DFT results

[HSE06 + SOC] CdGaSbTe (space group R3m), holes: S at carrier concentration 1e+18 cm⁻³ and T = 600 K = 440 μV/K, S at carrier concentration 1e+19 cm⁻³ and T = 600 K = 282 μV/K, S at carrier concentration 1e+20 cm⁻³ and T = 600 K = 141 μV/K
[r²SCAN + SOC] tetragonal TiZrPb2O6 (space group #107), free carriers (electrons): S at carrier concentration 1e+18 cm⁻³ and T = 600 K = -672 μV/K, S at carrier concentration 1e+19 cm⁻³ and T = 600 K = -474 μV/K, S at carrier concentration 1e+20 cm⁻³ and T = 600 K = -281 μV/K, S at carrier concentration 1e+21 cm⁻³ and T = 600 K = -105 μV/K
[r²SCAN + SOC] cubic Cu3PdN (space group #221), hole transport (remark: The undoped crystal's own electrons and holes change the coefficient by 10 μV/K or more up to 10²⁰ per cm³ at 300 K, up to 10²¹ at 600 K and up to 10²¹ at 900 K, and the second set's often at heavier doping and lower temperature too. Those values, of which some even have their sign reversed, hang on the overlap, and on giving electrons and holes the same relaxation time. r2SCAN can close a real gap. HSE06 gives these bands no gap): S at carrier concentration 1e+18 cm⁻³ and T = 600 K = 2 μV/K, S at carrier concentration 1e+19 cm⁻³ and T = 600 K = 4 μV/K, S at carrier concentration 1e+20 cm⁻³ and T = 600 K = 18 μV/K, S at carrier concentration 1e+21 cm⁻³ and T = 600 K = 43 μV/K
[r²SCAN + SOC] orthorhombic MgSrF4 (space group #63), free carriers (electrons): S at carrier concentration 1e+18 cm⁻³ and T = 600 K = -514 μV/K, S at carrier concentration 1e+19 cm⁻³ and T = 600 K = -318 μV/K, S at carrier concentration 1e+20 cm⁻³ and T = 600 K = -139 μV/K
[HSE06 + SOC] tetragonal Pt3Ge (space group #140), hole transport: S at carrier concentration 1e+18 cm⁻³ and T = 600 K = 37 μV/K, S at carrier concentration 1e+19 cm⁻³ and T = 600 K = 38 μV/K, S at carrier concentration 1e+20 cm⁻³ and T = 600 K = 53 μV/K, S at carrier concentration 1e+21 cm⁻³ and T = 600 K = 90 μV/K
[HSE06 + SOC] orthorhombic SnAgSbS4 (space group #74), hole transport: S at carrier concentration 1e+18 cm⁻³ and T = 600 K = -89 μV/K, S at carrier concentration 1e+19 cm⁻³ and T = 600 K = 455 μV/K, S at carrier concentration 1e+20 cm⁻³ and T = 600 K = 335 μV/K, S at carrier concentration 1e+21 cm⁻³ and T = 600 K = 150 μV/K
[HSE06 + SOC] tetragonal BiMgSrF (space group #129), hole transport: S at carrier concentration 1e+18 cm⁻³ and T = 600 K = 517 μV/K, S at carrier concentration 1e+19 cm⁻³ and T = 600 K = 321 μV/K, S at carrier concentration 1e+20 cm⁻³ and T = 600 K = 143 μV/K, S at carrier concentration 1e+21 cm⁻³ and T = 600 K = 82 μV/K
[r²SCAN + SOC] triclinic K2ZnCr4O14·2H2O (space group #2), free carriers (electrons) (remark: The electrons are so heavy that they may hop rather than move in bands, which the calculation assumes): S at carrier concentration 1e+18 cm⁻³ and T = 600 K = -778 μV/K, S at carrier concentration 1e+19 cm⁻³ and T = 600 K = -580 μV/K, S at carrier concentration 1e+20 cm⁻³ and T = 600 K = -381 μV/K, S at carrier concentration 1e+21 cm⁻³ and T = 600 K = -185 μV/K
[r²SCAN + SOC] triclinic ordered Zr0.5Ti0.5O2 (space group #1), hole transport: S at carrier concentration 1e+18 cm⁻³ and T = 600 K = 739 μV/K, S at carrier concentration 1e+19 cm⁻³ and T = 600 K = 541 μV/K, S at carrier concentration 1e+20 cm⁻³ and T = 600 K = 344 μV/K, S at carrier concentration 1e+21 cm⁻³ and T = 600 K = 165 μV/K
[r²SCAN + SOC] monoclinic AuLa2P2O (space group #12), free carriers (electrons) (remark: The undoped crystal's own electrons and holes change the coefficient by 10 μV/K or more up to 10¹⁹ per cm³ at 300 K, up to 10²⁰ at 600 K and up to 10²⁰ at 900 K, and the second set's often at heavier doping and lower temperature too. Those values hang on the gap, and on giving electrons and holes the same relaxation time. r2SCAN usually makes a gap too narrow. HSE06 gives these bands a gap of 0.18 eV): S at carrier concentration 1e+18 cm⁻³ and T = 600 K = -32 μV/K, S at carrier concentration 1e+19 cm⁻³ and T = 600 K = -46 μV/K, S at carrier concentration 1e+20 cm⁻³ and T = 600 K = -129 μV/K, S at carrier concentration 1e+21 cm⁻³ and T = 600 K = -68 μV/K
[HSE06 + SOC] Mg2Sn2AsP3 (space group C2), electrons: S at carrier concentration 1e+18 cm⁻³ and T = 600 K = -362 μV/K, S at carrier concentration 1e+19 cm⁻³ and T = 600 K = -190 μV/K, S at carrier concentration 1e+20 cm⁻³ and T = 600 K = -148 μV/K, S at carrier concentration 1e+21 cm⁻³ and T = 600 K = -106 μV/K
[r²SCAN + SOC] AlNdO3 perovskite (space group #167), free carriers (electrons): S at carrier concentration 1e+18 cm⁻³ and T = 600 K = -627 μV/K, S at carrier concentration 1e+19 cm⁻³ and T = 600 K = -430 μV/K, S at carrier concentration 1e+20 cm⁻³ and T = 600 K = -236 μV/K, S at carrier concentration 1e+21 cm⁻³ and T = 600 K = -75 μV/K
[r²SCAN + SOC] monoclinic Sc2Se3 (space group #12), hole transport (remark: The undoped crystal's own electrons and holes change the coefficient by 10 μV/K or more up to 10¹⁸ per cm³ at 900 K, and the second set's often at heavier doping and lower temperature too. Those values hang on the gap, and on giving electrons and holes the same relaxation time. r2SCAN usually makes a gap too narrow. HSE06 gives these bands a gap of 1.24 eV): S at carrier concentration 1e+18 cm⁻³ and T = 600 K = 537 μV/K, S at carrier concentration 1e+19 cm⁻³ and T = 600 K = 342 μV/K, S at carrier concentration 1e+20 cm⁻³ and T = 600 K = 161 μV/K, S at carrier concentration 1e+21 cm⁻³ and T = 600 K = 56 μV/K
[r²SCAN + SOC] monoclinic PdSeO3 (space group #11), hole transport (remark: The undoped crystal's own electrons and holes change the coefficient by 10 μV/K or more up to 10¹⁸ per cm³ at 900 K, and the second set's often at heavier doping and lower temperature too. Those values hang on the gap, and on giving electrons and holes the same relaxation time. r2SCAN usually makes a gap too narrow. HSE06 gives these bands a gap of 2.80 eV): S at carrier concentration 1e+18 cm⁻³ and T = 600 K = 722 μV/K, S at carrier concentration 1e+19 cm⁻³ and T = 600 K = 524 μV/K, S at carrier concentration 1e+20 cm⁻³ and T = 600 K = 328 μV/K, S at carrier concentration 1e+21 cm⁻³ and T = 600 K = 150 μV/K
[HSE06 + SOC] cubic GeF3 (space group #225), hole transport: S at carrier concentration 1e+18 cm⁻³ and T = 600 K = 760 μV/K, S at carrier concentration 1e+19 cm⁻³ and T = 600 K = 562 μV/K, S at carrier concentration 1e+20 cm⁻³ and T = 600 K = 363 μV/K, S at carrier concentration 1e+21 cm⁻³ and T = 600 K = 162 μV/K
[HSE06 + SOC] orthorhombic SiNF (space group #31), free carriers (electrons): S at carrier concentration 1e+18 cm⁻³ and T = 600 K = -648 μV/K, S at carrier concentration 1e+19 cm⁻³ and T = 600 K = -450 μV/K, S at carrier concentration 1e+20 cm⁻³ and T = 600 K = -254 μV/K, S at carrier concentration 1e+21 cm⁻³ and T = 600 K = -68 μV/K
[r²SCAN + SOC] LiP5 (space group Pna21), electrons: S at carrier concentration 1e+18 cm⁻³ and T = 600 K = -608 μV/K, S at carrier concentration 1e+19 cm⁻³ and T = 600 K = -411 μV/K, S at carrier concentration 1e+20 cm⁻³ and T = 600 K = -223 μV/K, S at carrier concentration 1e+21 cm⁻³ and T = 600 K = -97 μV/K
[r²SCAN + SOC] cubic MoSBr (space group #216), free carriers (electrons) (remark: The undoped crystal's own electrons and holes change the coefficient by 10 μV/K or more up to 10¹⁸ per cm³ at 900 K, and the second set's often at heavier doping and lower temperature too. Those values hang on the gap, and on giving electrons and holes the same relaxation time. r2SCAN usually makes a gap too narrow. HSE06 gives these bands a gap of 1.72 eV): S at carrier concentration 1e+18 cm⁻³ and T = 600 K = -640 μV/K, S at carrier concentration 1e+19 cm⁻³ and T = 600 K = -442 μV/K, S at carrier concentration 1e+20 cm⁻³ and T = 600 K = -248 μV/K, S at carrier concentration 1e+21 cm⁻³ and T = 600 K = -84 μV/K
[HSE06 + SOC] zinc-blende HgTe, hole transport: S at carrier concentration 1e+18 cm⁻³ and T = 600 K = -44 μV/K, S at carrier concentration 1e+19 cm⁻³ and T = 600 K = 75 μV/K, S at carrier concentration 1e+20 cm⁻³ and T = 600 K = 136 μV/K, S at carrier concentration 1e+21 cm⁻³ and T = 600 K = 52 μV/K
[r²SCAN + SOC] orthorhombic Zn2MgS3 (space group #44), free carriers (electrons): S at carrier concentration 1e+18 cm⁻³ and T = 600 K = -394 μV/K, S at carrier concentration 1e+19 cm⁻³ and T = 600 K = -205 μV/K, S at carrier concentration 1e+20 cm⁻³ and T = 600 K = -67 μV/K
[r²SCAN + SOC] orthorhombic V2O5 (space group #43), hole transport (remark: The holes are so heavy that they may hop rather than move in bands, which the calculation assumes): S at carrier concentration 1e+18 cm⁻³ and T = 600 K = 839 μV/K, S at carrier concentration 1e+19 cm⁻³ and T = 600 K = 641 μV/K, S at carrier concentration 1e+20 cm⁻³ and T = 600 K = 442 μV/K, S at carrier concentration 1e+21 cm⁻³ and T = 600 K = 243 μV/K
[r²SCAN + SOC] BaAuTeF (space group P4/nmm), holes (remark: The undoped crystal's own electrons and holes change the coefficient by 10 μV/K or more up to 10¹⁸ per cm³ at 900 K, and the second set's often at heavier doping and lower temperature too. Those values hang on the gap, and on giving electrons and holes the same relaxation time. r2SCAN usually makes a gap too narrow. HSE06 gives these bands a gap of 1.33 eV): S at carrier concentration 1e+18 cm⁻³ and T = 600 K = 596 μV/K, S at carrier concentration 1e+19 cm⁻³ and T = 600 K = 399 μV/K, S at carrier concentration 1e+20 cm⁻³ and T = 600 K = 210 μV/K, S at carrier concentration 1e+21 cm⁻³ and T = 600 K = 72 μV/K
[r²SCAN + SOC] rhombohedral Bi2Sr3 (space group #148), free carriers (electrons) (remark: The undoped crystal's own electrons and holes change the coefficient by 10 μV/K or more up to 10¹⁸ per cm³ at 300 K, up to 10¹⁹ at 600 K and up to 10²⁰ at 900 K, and the second set's often at heavier doping and lower temperature too. Those values, of which some even have their sign reversed, hang on the gap, and on giving electrons and holes the same relaxation time. r2SCAN usually makes a gap too narrow. HSE06 gives these bands a gap of 0.25 eV): S at carrier concentration 1e+18 cm⁻³ and T = 600 K = 53 μV/K, S at carrier concentration 1e+19 cm⁻³ and T = 600 K = -143 μV/K, S at carrier concentration 1e+20 cm⁻³ and T = 600 K = -132 μV/K, S at carrier concentration 1e+21 cm⁻³ and T = 600 K = -57 μV/K
[r²SCAN + SOC] rock-salt ZrC (space group Fm-3m), electrons (remark: The undoped crystal's own electrons and holes change the coefficient by 10 μV/K or more up to 10²¹ per cm³ at 300 K, up to 10²¹ at 600 K and up to 10²¹ at 900 K, and the second set's often at heavier doping and lower temperature too. Those values hang on the overlap, and on giving electrons and holes the same relaxation time. r2SCAN can close a real gap. HSE06 gives these bands no gap): S at carrier concentration 1e+18 cm⁻³ and T = 600 K = -14 μV/K, S at carrier concentration 1e+19 cm⁻³ and T = 600 K = -14 μV/K, S at carrier concentration 1e+20 cm⁻³ and T = 600 K = -15 μV/K, S at carrier concentration 1e+21 cm⁻³ and T = 600 K = -19 μV/K